Experiment gives AgI (P63mc) a shear modulus of 4.4 GPa (β) and a Young's modulus of 12 GPa (β). When beta-AgI in P63mc is calculated with r²SCAN+rVV10, the rigidity modulus is 4 GPa and the modulus of elasticity is 12 GPa.
We ran r²SCAN+rVV10 on Pb2HfS4 in Pbam and found that its rigidity modulus is 21 GPa and its modulus of elasticity is 55 GPa.
When monoclinic Al3GaTe6 in P21 is calculated with r²SCAN+rVV10, the rigidity modulus is 10 GPa and the modulus of elasticity is 26 GPa.
We ran r²SCAN+D4 on monoclinic BiLi2AsS4 in P21 and found that its rigidity modulus is 12 GPa and its modulus of elasticity is 32 GPa.
We ran r²SCAN+rVV10 on Heusler Ru2HfSn in Fm-3m and found that its rigidity modulus is 127 GPa and its modulus of elasticity is 320 GPa.
We ran r2SCAN on hexagonal Ru3W in P-6m2 and found that its rigidity modulus is 145 GPa and its modulus of elasticity is 379 GPa.
We ran r2SCAN on triclinic Al10Zn2HgCa3Te20 in P1 and found that its rigidity modulus is 17 GPa and its modulus of elasticity is 42 GPa.
We ran r²SCAN+rVV10 on orthorhombic B3AsO6 in P212121 and found that its rigidity modulus is 10 GPa and its modulus of elasticity is 23 GPa.
When HgAu2O(CO3) in P1 is calculated with r²SCAN+rVV10, the rigidity modulus is 7 GPa and the modulus of elasticity is 20 GPa.
When TaNbC in Pnma is calculated with r2SCAN, the rigidity modulus is 141 GPa and the modulus of elasticity is 358 GPa.
We ran r²SCAN+U+rVV10 on tetragonal ReCuO4 in I41/a and found that its rigidity modulus is 17 GPa and its modulus of elasticity is 46 GPa.
When Ta2AuB in Cmcm is calculated with r2SCAN, the rigidity modulus is 96 GPa and the modulus of elasticity is 256 GPa.
We ran r²SCAN+rVV10 on InBS3 in R-3 and found that its rigidity modulus is 24 GPa and its modulus of elasticity is 59 GPa.
As measured, Al3Ti (tI8, I4/mmm) has a shear modulus of 93 GPa (polycrystal, average of single-crystal constants). As measured, Al3Ti (I4/mmm) has a Young's modulus of 215 GPa. We ran r2SCAN on L12 Al3Ti in Pm-3m and found that its rigidity modulus is 79 GPa and its modulus of elasticity is 193 GPa.
We ran r²SCAN+rVV10 on tetragonal SnMgAg2Se4 in I-42m and found that its rigidity modulus is 12 GPa and its modulus of elasticity is 33 GPa.
When rhombohedral W3Te3Se in R-3 is calculated with r²SCAN+rVV10, the rigidity modulus is 18 GPa and the modulus of elasticity is 47 GPa.
When monoclinic Hf6Na2CsN9 in C2/m is calculated with r2SCAN, the rigidity modulus is 68 GPa and the modulus of elasticity is 174 GPa.
When hexagonal MoW3C4 in P-6m2 is calculated with r2SCAN, the rigidity modulus is 286 GPa and the modulus of elasticity is 691 GPa.
When monoclinic LiVO4H2 in P21 is calculated with r²SCAN+rVV10, the rigidity modulus is 12 GPa and the modulus of elasticity is 33 GPa.
When orthorhombic Zr4CAs in Cmc21 is calculated with r2SCAN, the rigidity modulus is 58 GPa and the modulus of elasticity is 150 GPa.
We ran r2SCAN on triclinic Ge7Si25 in P1 and found that its rigidity modulus is 66 GPa and its modulus of elasticity is 160 GPa.
We ran r2SCAN on orthorhombic AlFeTa in Imma and found that its rigidity modulus is 127 GPa and its modulus of elasticity is 308 GPa.
When tetragonal AlMnW8 in P4/m is calculated with r2SCAN, the rigidity modulus is 113 GPa and the modulus of elasticity is 296 GPa.
When tetragonal SnTh3O7 in P4/nmm is calculated with r2SCAN, the rigidity modulus is 61 GPa and the modulus of elasticity is 149 GPa.
When Ga2O3 (β, C2/m) is measured, the shear modulus is 88 GPa (298 K, Voigt average of measured single-crystal stiffnesses) and the Young's modulus is 261 GPa (single crystal, nanomechanical resonators). When trigonal Ga2O3 in P-3m1 is calculated with r²SCAN+rVV10, the rigidity modulus is 30 GPa and the modulus of elasticity is 82 GPa.
We ran r2SCAN on orthorhombic Sn2InPt6Ni3Sb6 in Cmcm and found that its rigidity modulus is 25 GPa and its modulus of elasticity is 67 GPa.
When monoclinic Nb2TaO6 in P21/c is calculated with r2SCAN, the rigidity modulus is 89 GPa and the modulus of elasticity is 237 GPa.
We ran r2SCAN on tetragonal PdRe3W3Ti3 in P4/mmm and found that its rigidity modulus is 119 GPa and its modulus of elasticity is 310 GPa.
When hexagonal V3LiN4 in P63/mmc is calculated with r2SCAN, the rigidity modulus is 144 GPa and the modulus of elasticity is 357 GPa.
When tetragonal SnAl2BeAs4 in I-42m is calculated with r²SCAN+rVV10, the rigidity modulus is 45 GPa and the modulus of elasticity is 113 GPa.
When orthorhombic Al2Cu2Te3Se in Pmn21 is calculated with r²SCAN+rVV10, the rigidity modulus is 27 GPa and the modulus of elasticity is 71 GPa.
We ran r²SCAN+rVV10 on TaOI2 in C2/m and found that its rigidity modulus is 29 GPa and its modulus of elasticity is 72 GPa.